Simulation summary

According to r2SCAN, CrSi2-type NbGe2 has a thermal pressure coefficient along the a axis at 300 K of 4.2 MPa/K, a temperature derivative of thermal pressure in the b direction at 300 K of 4.2 MPa/K and a thermal pressure coefficient along the c axis at 300 K of 4.9 MPa/K.
At the r2SCAN level, delafossite AgRhO2 (R-3m, rhombohedral) shows a thermal pressure coefficient along the a axis at 300 K of 2.8 MPa/K, a temperature derivative of thermal pressure in the b direction at 300 K of 2.8 MPa/K and a thermal pressure coefficient along the c axis at 300 K of 3.4 MPa/K.
According to r2SCAN, hexagonal Ru2B3 (P63/mmc, hexagonal) has a thermal pressure coefficient along the a axis at 300 K of 4.2 MPa/K, a temperature derivative of thermal pressure in the b direction at 300 K of 4.2 MPa/K and a thermal pressure coefficient along the c axis at 300 K of 5.0 MPa/K.
According to r2SCAN, L10 MnPd (P4/mmm) has a thermal pressure coefficient along the a axis at 300 K of 5.3 MPa/K, a temperature derivative of thermal pressure in the b direction at 300 K of 5.3 MPa/K and a thermal pressure coefficient along the c axis at 300 K of 4.9 MPa/K.
At the r2SCAN level, tetragonal SrAg2Ge2 (I4/mmm, tetragonal) shows a thermal pressure coefficient along the a axis at 300 K of 3.8 MPa/K, a temperature derivative of thermal pressure in the b direction at 300 K of 3.8 MPa/K and a thermal pressure coefficient along the c axis at 300 K of 3.4 MPa/K.
At the r²SCAN+rVV10 level, 3R-WS2 shows a thermal pressure coefficient along the a axis at 300 K of 1.8 MPa/K, a temperature derivative of thermal pressure in the b direction at 300 K of 1.8 MPa/K and a thermal pressure coefficient along the c axis at 300 K of 0.55 MPa/K.
At the r2SCAN level, orthorhombic BaSr3O4 (Cmmm, orthorhombic) shows a thermal pressure coefficient along the a axis at 300 K of 3.3 MPa/K, a temperature derivative of thermal pressure in the b direction at 300 K of 3.5 MPa/K and a thermal pressure coefficient along the c axis at 300 K of 3.5 MPa/K.
According to r2SCAN, tetragonal Mo3B2 (P4/mbm, tetragonal) has a thermal pressure coefficient along the a axis at 300 K of 5.5 MPa/K, a temperature derivative of thermal pressure in the b direction at 300 K of 5.5 MPa/K and a thermal pressure coefficient along the c axis at 300 K of 5.6 MPa/K.
According to r2SCAN, TaFeB (P-62m) has a thermal pressure coefficient along the a axis at 300 K of 4.5 MPa/K, a temperature derivative of thermal pressure in the b direction at 300 K of 4.5 MPa/K and a thermal pressure coefficient along the c axis at 300 K of 4.7 MPa/K.
According to r2SCAN, cherepanovite (RhAs) has a thermal pressure coefficient along the a axis at 300 K of 5.6 MPa/K, a temperature derivative of thermal pressure in the b direction at 300 K of 5.3 MPa/K and a thermal pressure coefficient along the c axis at 300 K of 5.9 MPa/K.
At the r2SCAN level, FeB-type YPt shows a thermal pressure coefficient along the a axis at 300 K of 2.9 MPa/K, a temperature derivative of thermal pressure in the b direction at 300 K of 3.3 MPa/K and a thermal pressure coefficient along the c axis at 300 K of 3.8 MPa/K.
According to r2SCAN, hexagonal Co2Al5 (P63/mmc, hexagonal) has a thermal pressure coefficient along the a axis at 300 K of 3.6 MPa/K, a temperature derivative of thermal pressure in the b direction at 300 K of 3.6 MPa/K and a thermal pressure coefficient along the c axis at 300 K of 4.4 MPa/K.
According to r2SCAN, CrB-type ScSi has a thermal pressure coefficient along the a axis at 300 K of 2.7 MPa/K, a temperature derivative of thermal pressure in the b direction at 300 K of 3.0 MPa/K and a thermal pressure coefficient along the c axis at 300 K of 3.1 MPa/K.
According to r2SCAN, hexagonal Hf5Si3 (P63/mcm, hexagonal) has a thermal pressure coefficient along the a axis at 300 K of 2.5 MPa/K, a temperature derivative of thermal pressure in the b direction at 300 K of 2.5 MPa/K and a thermal pressure coefficient along the c axis at 300 K of 4.2 MPa/K.
At the r2SCAN level, orthorhombic ZnSe2O5 (Pbcn, orthorhombic) shows a thermal pressure coefficient along the a axis at 300 K of 1.9 MPa/K, a temperature derivative of thermal pressure in the b direction at 300 K of 2.1 MPa/K and a thermal pressure coefficient along the c axis at 300 K of 2.2 MPa/K.
According to r2SCAN, AlTiN2 (P4/mmm) has a thermal pressure coefficient along the a axis at 300 K of 6.4 MPa/K, a temperature derivative of thermal pressure in the b direction at 300 K of 6.4 MPa/K and a thermal pressure coefficient along the c axis at 300 K of 6.4 MPa/K.